Calculated properties

crystal	symmetry	case	theory	remark	surface energy σ [J m⁻²]
rhombohedral Sc2InS	R-3m	(11-20)-oriented surface, 3.5 Å thick	HISS	doubtful: it includes the strain energy of another functional's geometry	1.21